Calculated properties

Formula; System; Theory; Remark; Result
aqueous conversion of [Hf(C6H4O2)2(OH)2]²⁻ (octahedral, singlet, ligand bound by 4 phenolic O) to [Hf(C6H4O2)(C6H5O2)(OH)3]²⁻ (octahedral, singlet, ligand bound by 3 phenolic O, protonated at phenolic O); "balanced by liquid water; ligand, in any protonation state: catecholate"; ωB97M-V/SMD//B3LYP-D4 with 12 explicit outer waters and a learned potential's vibrations; "not checked against measurements; unsure by about 10 kJ/mol"; standard Gibbs energy change (ΔG°, 25 °C) 15.0 kJ mol⁻¹
m-hafnium oxide; lanthanum substituting for hafnium neighboring carbon substituting for oxygen (LaHf–CO), O sublattice position coordinated by 3 Hf atoms, mean separation 2.08 Å, total spin magnetization 1 μB (charge state +2), 2 μB (charge state +1), metastable state of the +1 defect; HSE06 hybrid DFT; "it has rearranged away from the named sites; one charge is never the lowest (negative U); such values missed their lab check"; photoluminescence linewidth at 0 K for recombination of a conduction-band electron with the defect in charge state +2 0.49 eV